First-principles data

When an O atom (bonded to 2 In and 1 Ga; 2.72 Å from the defect) at an O vacancy holding one H (charge +1; as H on metal; the missing O was bonded to 2 In and 2 Ga; nearest metals Ga at 1.8 Å, In at 2.2 Å, Ga at 2.3 Å, In at 2.4 Å and Ga at 3.4 Å) in amorphous In-Ga mixed oxide with a molar In-to-Ga ratio of 2:1 is calculated with DFT-r2SCAN (remark: such values missed their lab check; a learned potential made the glass; the structure isn't a minimum in HSE06), the ¹⁷O quadrupole coupling constant (C_Q) is 5.14 MHz and the η (EFG) is 0.84.
We ran LAK on r²SCAN geometries on an O atom (bonded to 1 In and 2 Zn at 1.91 to 2.07 Å) in amorphous In-Zn mixed oxide with a molar In-to-Zn ratio of 5:1 (defect-free, quenched sample 3) (remark: such values missed their lab check; a learned potential made the glass) and found that its ¹⁷O quadrupole coupling constant (C_Q) is 4.13 MHz.
When an O atom (bonded to 2 Ga and 1 Zn at 1.84 to 2.01 Å) in amorphous Ga-Zn mixed oxide with a molar Ga-to-Zn ratio of 5:1 (defect-free, quenched sample 5) is calculated with r²SCAN with semicore states (remark: such values missed their lab check; a learned potential made the glass), the ¹⁷O quadrupole coupling constant (C_Q) is 5.58 MHz.
We ran DFT-r2SCAN on an O atom (bonded to 2 In and 2 Zn; 3.86 Å from the defect) at an O vacancy with one H 2.4 Å away (charge -1; as H on metal; the missing O was bonded to 1 In and 2 Zn; the metals nearest to the vacant site are Zn at 1.5 Å, Zn at 1.6 Å, In at 2.4 Å, Zn at 2.8 Å and Zn at 2.9 Å) in a-In–Ga–Zn–O with cation ratio In:Ga:Zn = 5:1:6 (remark: such values missed their lab check; a learned potential made the glass; it may ionize in a larger cell; metals trap two of the electrons, and in HSE06 such forms are almost never as stable as charge +1) and found that its ¹⁷O quadrupole coupling constant (C_Q) is 6.21 MHz and its η (EFG) is 0.11.
We ran DFT-r2SCAN on an O atom (bonded to 3 Ga; 2.84 Å from the defect) at an O vacancy holding two H (charge +2; as one H on metal and a hydroxyl; the missing O was bonded to 1 In, 1 Ga and 2 Zn; nearest metals Zn at 1.9 Å, Zn at 2.0 Å, Ga at 2.2 Å, In at 2.4 Å and Ga at 3.5 Å) in a-In–Ga–Zn–O with cation ratio In:Ga:Zn = 1:4:1 (remark: such values missed their lab check; a learned potential made the glass; the structure isn't a minimum in HSE06) and found that its ¹⁷O quadrupole coupling constant (C_Q) is 5.21 MHz and its η (EFG) is 0.12.
When an O atom (bonded to 1 In and 2 Ga at 1.83 to 2.12 Å) in a-In–Ga–Zn–O with cation ratio In:Ga:Zn = 1:3:2 (defect-free, quenched sample 8) is calculated with r²SCAN with semicore states (remark: such values missed their lab check; a learned potential made the glass), the ¹⁷O quadrupole coupling constant (C_Q) is 4.94 MHz.
We ran LAK on r²SCAN geometries on an O atom (bonded to 1 In and 2 Zn; 2.95 Å from the defect) at an O vacancy holding two H (charge +2; as one H on metal and a hydroxyl; the missing O was bonded to 2 In and 2 Zn; nearest metals Zn at 1.9 Å, In at 2.4 Å, Zn at 2.7 Å, In at 2.7 Å and Zn at 3.1 Å) in amorphous In-Zn mixed oxide with a molar In-to-Zn ratio of 1:2 (remark: such values missed their lab check; a learned potential made the glass) and found that its ¹⁷O quadrupole coupling constant (C_Q) is 3.17 MHz.
When an O atom (bonded to 2 In and 2 Ga; 3.02 Å from the defect) at interstitial H (charge -1; as H on metal; nearest metals In at 1.9 Å, In at 2.0 Å, Ga at 3.2 Å, Ga at 3.2 Å and In at 3.5 Å) in amorphous In-Ga oxide (In:Ga = 1:2) is calculated with DFT-r2SCAN (remark: such values missed their lab check; a learned potential made the glass; usually not the lowest form at this charge; includes a lasting rearrangement of the glass), the ¹⁷O quadrupole coupling constant (C_Q) is 2.36 MHz and the η (EFG) is 0.28.
We ran DFT-r2SCAN on an O atom (bonded to 1 In and 2 Ga; to 1 In and 3 Ga without the defect; 3.58 Å from the defect) at interstitial H (charge +1; as a hydroxyl; nearest metals Ga at 2.3 Å, Ga at 2.5 Å, In at 2.7 Å, In at 2.8 Å and Ga at 3.3 Å) in amorphous In-Ga mixed oxide with a molar In-to-Ga ratio of 1:1 (remark: such values missed their lab check; a learned potential made the glass; includes a lasting rearrangement of the glass) and found that its ¹⁷O quadrupole coupling constant (C_Q) is 5.10 MHz and its η (EFG) is 0.23.
We ran HSE06 on r²SCAN geometries on an O atom (bonded to 3 Ga and 1 Zn; 3.20 Å from the defect) at interstitial H (charge +1; as a hydroxyl; nearest metals Zn at 2.4 Å, In at 2.6 Å, Zn at 2.8 Å, Ga at 3.2 Å and Ga at 3.4 Å) in a-In–Ga–Zn–O with cation ratio In:Ga:Zn = 3:2:1 (remark: such values missed their lab check; a learned potential made the glass) and found that its ¹⁷O quadrupole coupling constant (C_Q) is 4.43 MHz.
When an O atom (bonded to 3 Zn; to 1 Ga and 2 Zn without the defect; 1.54 Å from the defect) at interstitial H (charge -1; as a hydroxyl; nearest metals Zn at 2.2 Å, Zn at 2.3 Å, Zn at 2.4 Å, Zn at 2.5 Å and Zn at 2.8 Å) in amorphous Ga-Zn mixed oxide with a molar Ga-to-Zn ratio of 1:1 is calculated with DFT-r2SCAN (remark: such values missed their lab check; a learned potential made the glass; metals trap two of the electrons; includes a lasting rearrangement of the glass), the ¹⁷O quadrupole coupling constant (C_Q) is 2.83 MHz and the η (EFG) is 0.46.
We ran HSE06 on r²SCAN geometries on an O atom (bonded to 1 In and 2 Ga; 2.64 Å from the defect) at an O vacancy (charge 0; the missing O was bonded to 1 In and 2 Ga; nearest metals In at 1.8 Å, Ga at 1.8 Å, Ga at 3.0 Å, Ga at 3.1 Å and Ga at 3.5 Å) in amorphous In-Ga mixed oxide with a molar In-to-Ga ratio of 1:5 (remark: such values missed their lab check; a learned potential made the glass) and found that its ¹⁷O quadrupole coupling constant (C_Q) is 6.46 MHz.
We ran HSE06 on r²SCAN geometries on an O atom (bonded to 2 In and 2 Zn; 3.30 Å from the defect) at an O vacancy holding one H (charge +1; as H on metal; the missing O was bonded to 1 In, 1 Ga and 2 Zn; nearest metals Ga at 1.8 Å, Zn at 2.2 Å, In at 2.5 Å, Zn at 2.9 Å and Ga at 3.2 Å) in amorphous In-Ga-Zn oxide (In:Ga:Zn = 1:1:2) (remark: such values missed their lab check; a learned potential made the glass) and found that its ¹⁷O quadrupole coupling constant (C_Q) is -4.86 MHz.
When an O atom (bonded to 3 In and 1 Ga; 3.98 Å from the defect) at an O vacancy with one H 3.9 Å away (charge -1; as H on metal; the missing O was bonded to 2 Ga and 1 Zn; the metals nearest to the vacant site are Ga at 1.3 Å, Ga at 2.1 Å, In at 2.1 Å, Ga at 3.3 Å and Ga at 3.4 Å) in a-In–Ga–Zn–O with cation ratio In:Ga:Zn = 1:2:1 is calculated with LAK on r²SCAN geometries (remark: such values missed their lab check; a learned potential made the glass; metals trap two of the electrons, and in HSE06 such forms are almost never as stable as charge +1), the ¹⁷O quadrupole coupling constant (C_Q) is 2.02 MHz.
When an O atom (bonded to 3 Ga; 4.00 Å from the defect) (the higher in coupling of 2 such) at interstitial H (charge -1; as a hydroxyl; nearest metals Ga at 2.4 Å, Ga at 2.6 Å, Ga at 3.0 Å, Ga at 3.4 Å and Ga at 3.4 Å) in Ga₂O₃ (amorphous) is calculated with HSE06 on r²SCAN geometries (remark: such values missed their lab check; a learned potential made the glass; metals trap two of the electrons; includes a lasting rearrangement of the glass), the ¹⁷O quadrupole coupling constant (C_Q) is 6.36 MHz.
When an O atom (bonded to 1 In and 3 Zn at 1.93 to 2.19 Å) in amorphous In-Ga-Zn oxide (In:Ga:Zn = 1:3:6) (defect-free, quenched sample 8) is calculated with r²SCAN with semicore states (remark: such values missed their lab check; a learned potential made the glass), the ¹⁷O quadrupole coupling constant (C_Q) is 1.74 MHz.
When an O atom (bonded to 2 In and 2 Zn at 1.99 to 2.29 Å) in amorphous In-Zn mixed oxide with a molar In-to-Zn ratio of 1:3 (defect-free, quenched sample 7) is calculated with LAK on r²SCAN geometries (remark: such values missed their lab check; a learned potential made the glass), the ¹⁷O quadrupole coupling constant (C_Q) is 2.49 MHz.
When an O atom (bonded to 2 In and 1 Ga at 1.81 to 2.24 Å) in a-In–Ga–Zn–O with cation ratio In:Ga:Zn = 5:1:3 (defect-free, quenched sample 5) is calculated with r²SCAN with semicore states (remark: such values missed their lab check; a learned potential made the glass; the sign means little, as η is near 1), the ¹⁷O quadrupole coupling constant (C_Q) is -2.70 MHz.
We ran LAK on r²SCAN geometries on an O atom (bonded to 2 In and 1 Ga; 3.29 Å from the defect) at an O vacancy holding one H (charge -1; as H on metal; the missing O was bonded to 1 In and 3 Zn; nearest metals Zn at 1.7 Å, Zn at 1.9 Å, Zn at 2.0 Å, In at 2.4 Å and Zn at 3.6 Å) in amorphous In-Ga-Zn oxide (In:Ga:Zn = 1:1:4) (remark: such values missed their lab check; a learned potential made the glass; it may ionize in a larger cell; metals trap two of the electrons, and in HSE06 such forms are almost never as stable as charge +1; includes a lasting rearrangement of the glass) and found that its ¹⁷O quadrupole coupling constant (C_Q) is 3.65 MHz.
We ran HSE06 on r²SCAN geometries on an O atom (bonded to 3 In and 1 Zn; 3.32 Å from the defect) at an O vacancy holding one H (charge +1; as H on metal; the missing O was bonded to 3 In; nearest metals In at 2.0 Å, In at 2.1 Å, In at 2.4 Å, Ga at 3.1 Å and Zn at 3.3 Å) in a-In–Ga–Zn–O with cation ratio In:Ga:Zn = 2:3:1 (remark: such values missed their lab check; a learned potential made the glass) and found that its ¹⁷O quadrupole coupling constant (C_Q) is -2.46 MHz.
We ran LAK on r²SCAN geometries on an O atom (bonded to 2 Ga and 1 Zn; 3.86 Å from the defect) at interstitial H (charge -1; as a hydroxyl; nearest metals Zn at 2.5 Å, Zn at 2.5 Å, Zn at 3.3 Å, Zn at 3.4 Å and Zn at 3.6 Å) in amorphous Ga-Zn mixed oxide with a molar Ga-to-Zn ratio of 1:5 (remark: such values missed their lab check; a learned potential made the glass; it may ionize in a larger cell; metals trap two of the electrons, and in HSE06 such forms are almost never as stable as charge +1) and found that its ¹⁷O quadrupole coupling constant (C_Q) is 3.92 MHz.
We ran LAK on r²SCAN geometries on an O atom (bonded to 4 In; 2.97 Å from the defect) at an O vacancy (charge +2; the missing O was bonded to 4 In; nearest metals In at 2.2 Å, In at 2.4 Å, In at 2.7 Å, In at 2.8 Å and In at 3.5 Å) in a-In–Ga–Zn–O with cation ratio In:Ga:Zn = 10:1:1 (remark: such values missed their lab check; a learned potential made the glass) and found that its ¹⁷O quadrupole coupling constant (C_Q) is 4.06 MHz.
We ran LAK on r²SCAN geometries on an O atom (bonded to 1 Ga and 3 Zn; 3.61 Å from the defect) at interstitial H (charge -1; as a hydroxyl; nearest metals Zn at 2.4 Å, Ga at 2.6 Å, Zn at 2.6 Å, Ga at 2.6 Å and Zn at 3.0 Å) in amorphous Ga-Zn oxide (Ga:Zn = 1:2) (remark: such values missed their lab check; a learned potential made the glass; metals trap two of the electrons, and in HSE06 such forms are almost never as stable as charge +1) and found that its ¹⁷O quadrupole coupling constant (C_Q) is -3.36 MHz.
When an O atom (bonded to 2 In, 1 Ga and 1 Zn; 3.03 Å from the defect) at interstitial H (charge -1; as H on metal; nearest metals Zn at 1.7 Å, Zn at 1.7 Å, Zn at 2.5 Å, Zn at 2.7 Å and In at 3.0 Å) in amorphous In-Ga-Zn oxide (In:Ga:Zn = 2:1:3) is calculated with DFT-r2SCAN (remark: such values missed their lab check; a learned potential made the glass; usually not the lowest form at this charge; includes a lasting rearrangement of the glass), the ¹⁷O quadrupole coupling constant (C_Q) is 2.02 MHz and the η (EFG) is 0.63.